According to DFT (PBE), WPb2 (No. 180) has an atomic volume of 23 Å³ per atom.
According to PET-OMAD-S (machine-learned potential), InGa3N4 (No. 221) has an atomic volume of 10 Å³ per atom.
At the DFT (PBEsol) level, HfGeSi2O8 (I-4m2) (-2% biaxial strain in the (001) plane) shows an atomic volume of 10 Å³ per atom.
According to PET-OMAD-S (machine-learned potential), CdZn3S4 (No. 156) ((0001) plane strained biaxially by +1%) has an atomic volume of 21 Å³ per atom.
According to SevenNet-l3i5 (machine-learned potential), MgCdZn2S4 (No. 156) (uniaxial strain ∥ [11-20]: +1.5%) has an atomic volume of 23 Å³ per atom.
At the PET-MAD-S 1.6 (machine-learned potential) level, Ag2CdTl (No. 25) (uniaxial strain ∥ [100]: -3%) shows an atomic volume of 20 Å³ per atom.
At the DFT (PBEsol) level, CoAg (No. 187) ((11-20) plane strained biaxially by -1%) shows an atomic volume of 14 Å³ per atom.
At the EAM (force field) level, PtCu2 (No. 139) (remark: doubtful: it relaxed to a cell whose proportions differ from the given one's by over 8%) shows an atomic volume of 12 Å³ per atom.